compound	space group	case	method	remark	result	measured
TaMoN	P4/nmm	Cr substituting for Mo, 1 in 8	HSE	-	D(E) averaged from about 0.4 eV below to about 0.4 eV above E$_{F}$ 0.229 states/eV per atom	-
ClTl	Fm$\bar{3}$m	(110) surface, 11.2 Å film	HSE	-	theoretical energy gap 3.01 eV	bulk ClTl (cubic, Pm-3m): band gap = 3.2 eV
AgGeLaTe$_{3}$	P2$_{1}$/m	neutral vacant Te site (VTe) (next to 1 Ag, 2 Ge and 3 La), 24-atom cell, from the pure elements	GGA-PBEsol	-	E$_{form}$ 2.33 eV	-
double perovskite SFMO	I4/m	Nb-on-Mo substitution, 1 in every 4 substituted	r²SCAN	-	unit-cell parameter a 5.567 Å; c 7.954 Å; average bond length at the dopant site (6 nearest neighbors) 1.980 Å; change in average atomic volume 0.642 %	-
Ga$_{2}$HfZr	Cc	-	HSE	-	D(E) averaged from about 0.4 eV below to about 0.4 eV above E$_{F}$ 0.421 states/eV per atom	-
CoNi	R$\bar{3}$m	-	N12	doubtful: it includes the strain energy of another functional's geometry	enthalpy of formation 0.00 eV atom⁻¹	-
Br$_{2}$LuS$_{2}$Sc	-	neutral Lu-on-Sc antisite defect (LuSc) in a sheet, 36-atom cell	HISS	-	VBM depth below vacuum 7.87 eV	-
LiSrAs	Pnma	(010) surface, 4.5 Å film	BEEF-vdW	doubtful: it includes the strain energy of another functional's geometry	surface energy 0.75 J/m²	-
Cs$_{2}$F$_{6}$Pt	P$\bar{3}$m1	(11$\bar{2}$0) surface, 12.4 Å film	r²SCAN	-	conduction band minimum below the vacuum level 3.89 eV	-
PtAl4Ge	P4/mmm	(101) surface, 3.4 Å film	HISS+SOC	-	WF 4.18 eV	-
HfTi4MoN6	C2/m	neutral Hf-on-Ti antisite (site 2 of 2), 36-atom cell	r²SCAN	-	mean radial displacement of the defect's first coordination shell (positive outward) 0.053 Å; largest displacement magnitude among host-lattice atoms 0.139 Å	-
FeS$_{4}$Sc$_{2}$	I4$_{1}$/amd	Fe-site Co (CoFe), 1 in 4	GGA-PBEsol	-	unit-cell parameter a 7.294 Å; c 10.31 Å; average bond length at the dopant site (4 nearest neighbors) 2.256 Å; change in average atomic volume -0.515 %	-